* scandium arsenide (100) [Fm-3m]/AuZn(111) [Pm-3m] junction: r2SCAN+rVV10 interfacial work of separation 1.32 J/m^2, shortest nearest-neighbour distance across the interface 2.38 Å, contact potential difference Φ(ScAs) − Φ(AuZn) -0.10 eV
* ZrRh<sub>3</sub>(100) [Pm-3m]/copper aluminum oxide (10-10) [P6<sub>3</sub>/mmc] junction: r2SCAN+rVV10 (remark: this method failed a lab check: work of separation) interfacial work of separation 2.22 J/m^2
* praseodymium dihydride (111) [Fm-3m]/actinium dihydride (110) [Fm-3m] junction: r2SCAN+rVV10 interfacial work of separation 0.78 J/m^2, shortest nearest-neighbour distance across the interface 2.47 Å, contact potential difference Φ(PrH<sub>2</sub>) − Φ(AcH<sub>2</sub>) 1.08 eV
* silver oxide (110) [Pn-3m]/ThNiSn(110) [F-43m] junction: r2SCAN+rVV10 interfacial work of separation 4.65 J/m^2, shortest nearest-neighbour distance across the interface 1.97 Å, interface dipole 0.17 eV
* PdCu<sub>3</sub>(111) [Pm-3m]/CaCd<sub>2</sub>Sb<sub>2</sub>(0001) [P-3m1] junction: r2SCAN+rVV10 (remark: this method failed a lab check: work of separation) interfacial work of separation 1.71 J/m^2
* tantalum diantimonide (20-1) [C2/m]/palladium monogermanide (011) [Pnma] junction: r2SCAN+rVV10 interfacial work of separation 1.49 J/m^2, shortest nearest-neighbour distance across the interface 2.67 Å, contact potential difference Φ(TaSb<sub>2</sub>) − Φ(PdGe) 0.14 eV
* praseodymium(0001) [P6<sub>3</sub>/mmc]/molybdenum disilicide (001) [I4/mmm] junction: r2SCAN+rVV10 interfacial work of separation 3.45 J/m^2, shortest nearest-neighbour distance across the interface 2.90 Å, contact potential difference Φ(Pr) − Φ(MoSi<sub>2</sub>) -1.22 eV
* SiGe(110) [F-43m]/ruthenium monosilicide (110) [P2<sub>1</sub>3] junction: r2SCAN+rVV10 interfacial work of separation 2.73 J/m^2, shortest nearest-neighbour distance across the interface 2.37 Å, interface dipole -0.47 eV